DFT results

r2SCAN predicts that Gd3TaO7 in Cmcm, no. 63 has an elastic constant (C11) of 291 GPa, an elastic constant (C12) of 95.0 GPa, an elastic constant (C13) of 123 GPa, an elastic constant (C22) of 208 GPa, an elastic constant (C23) of 63.8 GPa and an elastic constant (C33) of 299 GPa. r2SCAN gives TaPt14Cu in P4/mmm a reflectance (450 nm) of 68 %, a reflectance (550 nm) of 71 %, a reflectance (633 nm) of 72 % and a reflectance (650 nm) of 71 %. r2SCAN gives Sr3CaRh in C2/m, no. 12 a field gradient Vzz (Ca) of -1.91 ×10²¹ V/m², a field gradient's asymmetry (Ca) of 0.41, a quadrupole coupling size (Ca) of 1.88 MHz, a highest NQR line (Ca) of 0.396 MHz, a field gradient Vzz (Rh) of -5.36 ×10²¹ V/m² and a field gradient's asymmetry (Rh) of 0.12. r2SCAN+rVV10 shifted to the HSE06 gap predicts that CsCdScSe3 in P21/m, no. 11 has a calculated onset above band gap of 0.25 eV, an onset of direct absorption at 10 per μm of 3.17 eV, a direct absorption at 589 nm of 0.00 per μm and an efficiency of an ideal solar cell 0.5 μm thick by direct absorption of 5.3 %.